Simulation summary

PrMnO3 (Pnma) was studied in r²SCAN+U, where its mass per unit volume equals 6.63 g/cm³, its energy above the lowest-energy combination of other phases equals -59 meV atom⁻¹ and its N(EF) equals 0.03 per eV per atom.
K₂Co(SeO₃)₂ (C2/m) was studied in r²SCAN+U, where its mass per unit volume equals 3.47 g/cm³ and its energy above the lowest-energy combination of other phases equals 112 meV atom⁻¹.
ZrVF₆ (Fm3̄m) was studied in r²SCAN+rVV10, where its mass per unit volume equals 3.18 g/cm³, its energy above the lowest-energy combination of other phases equals 32 meV atom⁻¹ and its E_coh per atom equals 5.70 eV per atom.
Within r2SCAN meta-GGA, LaAg₃F₁₂ (R3) is found to have a mass per unit volume of 4.59 g/cm³ and an energy above the lowest-energy combination of other phases of 29 meV atom⁻¹.
Within r²SCAN+U, Li₂Ni₄TeO₈ (I4/mmm) is found to have a mass per unit volume of 5.63 g/cm³ and an energy above the lowest-energy combination of other phases of 57 meV atom⁻¹.
Within r2SCAN meta-GGA, K₃Na₂Mg₃H₁₂ (R3̄m) is found to have a mass per unit volume of 1.55 g/cm³, an E_coh per atom of 2.09 eV per atom and a N(EF) of 0.28 per eV per atom.
LiAsO₂ (P2₁/c) was studied in r2SCAN meta-GGA, where its mass per unit volume equals 3.56 g/cm³, its energy above the lowest-energy combination of other phases equals 31 meV atom⁻¹ and its E_coh per atom equals 4.24 eV per atom.
FeO (Ama2) was studied in r²SCAN+U, where its mass per unit volume equals 5.91 g/cm³ and its energy above the lowest-energy combination of other phases equals 167 meV atom⁻¹. As measured, FeO (cubic, Fm-3m) has a density of 5700 kg/m³ (298 K).
Within r²SCAN+rVV10, Hg₃CoO₂F₆ (R3̄m) is found to have a mass per unit volume of 8.32 g/cm³, an energy above the lowest-energy combination of other phases of 60 meV atom⁻¹, an E_coh per atom of 2.99 eV per atom and a N(EF) of 0.36 per eV per atom.
Within r2SCAN meta-GGA, NaEuPO₄ (P1) is found to have a mass per unit volume of 5.00 g/cm³, an energy above the lowest-energy combination of other phases of 22 meV atom⁻¹ and an E_coh per atom of 5.38 eV per atom.
Within r2SCAN meta-GGA, MgMnS₂ (R3̄m) is found to have a mass per unit volume of 3.37 g/cm³, an energy above the lowest-energy combination of other phases of 37 meV atom⁻¹ and an E_coh per atom of 4.07 eV per atom.
Within r²SCAN+rVV10, KNaPtTe₂ (Pmmn) is found to have a mass per unit volume of 5.81 g/cm³, an energy above the lowest-energy combination of other phases of 28 meV atom⁻¹ and an E_coh per atom of 3.48 eV per atom.
NaCaBi (F-43m) was studied in r²SCAN+rVV10, where its mass per unit volume equals 4.37 g/cm³ and its E_coh per atom equals 2.78 eV per atom.
Within r2SCAN meta-GGA, AgRuO3 (R-3) is found to have a mass per unit volume of 6.72 g/cm³, an energy above the lowest-energy combination of other phases of -23 meV atom⁻¹ and an E_coh per atom of 4.34 eV per atom.
Within r²SCAN+rVV10, TiFeRu₄Ge₂ (I4₁/amd) is found to have a mass per unit volume of 10.13 g/cm³, an energy above the lowest-energy combination of other phases of 3 meV atom⁻¹, an E_coh per atom of 6.10 eV per atom and a N(EF) of 0.22 per eV per atom.
Cr2SnO8 (C2/m) was studied in r²SCAN+U, where its mass per unit volume equals 3.71 g/cm³ and its energy above the lowest-energy combination of other phases equals 39 meV atom⁻¹. As measured, Cr2SnO8 (phase not stated) has a density of 4.009 g/cm³ (powder, 289 K).
Within DFT (PBE), La₃Au₄Ge₄ (Immm) (spin polarization neglected) is found to have a mass per unit volume of 10.04 g/cm³, an E_coh per atom of 4.36 eV per atom and a N(EF) of 0.31 per eV per atom.
CoMn₂F₆ (Immm) was studied in r²SCAN+U, where its mass per unit volume equals 4.69 g/cm³ and its energy above the lowest-energy combination of other phases equals 35 meV atom⁻¹.
Li₂ZnF₄ (Imma) was studied in r2SCAN meta-GGA, where its mass per unit volume equals 3.58 g/cm³, its energy above the lowest-energy combination of other phases equals 11 meV atom⁻¹ and its E_coh per atom equals 4.07 eV per atom.
ScIrH (P4/mmm) was studied in r2SCAN meta-GGA, where its mass per unit volume equals 11.02 g/cm³, its energy above the lowest-energy combination of other phases equals 79 meV atom⁻¹, its E_coh per atom equals 5.28 eV per atom and its N(EF) equals 0.19 per eV per atom.
ErRhPb (P6̄2m) was studied in DFT (PBE), where its mass per unit volume equals 12.13 g/cm³, its energy above the lowest-energy combination of other phases equals -27 meV atom⁻¹ and its N(EF) equals 0.66 per eV per atom.
Mn₃Br₈ (R3̄m) was studied in r²SCAN+rVV10, where its mass per unit volume equals 4.55 g/cm³, its E_coh per atom equals 3.02 eV per atom and its N(EF) equals 0.688 per eV per atom.
Within r2SCAN meta-GGA, CsNa3Th2F12 (P-1) is found to have a mass per unit volume of 5.01 g/cm³, an energy above the lowest-energy combination of other phases of 22 meV atom⁻¹ and an E_coh per atom of 5.29 eV per atom.
Zr₅CSb₃ (P6₃/mcm) was studied in r2SCAN meta-GGA, where its mass per unit volume equals 7.70 g/cm³, its E_coh per atom equals 5.74 eV per atom and its N(EF) equals 0.69 per eV per atom.